Simulation summary

Calculations on monoclinic KMgAlP2 (P2/m, no. 10) (temperature: 300) with Boltzmann equation in r2SCAN yield an average lattice thermal conductivity at 300 K from the Boltzmann transport equation with r2SCAN of 5.87 W m-1 K-1, a r2SCAN phonon thermal conductivity κ_ph in the direction of poorest heat conduction at 300 K of 2.65 W m-1 K-1, a maximum-to-minimum directional phonon thermal conductivity ratio at 300 K from the r²SCAN functional of 3.2, a mean relative phonon linewidth at 300 K (r2SCAN) of 1.0 % and an off-diagonal fraction κ_OD/κ_L at 300 K (BTE, r2SCAN) of 2.16 %.
Calculations on orthorhombic SnP(010) (Cmcm, no. 63) with r2SCAN yield a surface energy σ of 0.10 J m⁻².
With r2SCAN, we obtain for trigonal CoNi2Si6(10-11) (P-3m1, no. 164) (treated as non-magnetic) an E_vac − E_F of 4.96 eV.
Calculations on cubic Lu3Ga2Al3O12 (Ia-3d, no. 230) with r2SCANh yield a static dielectric constant κ of 12.1.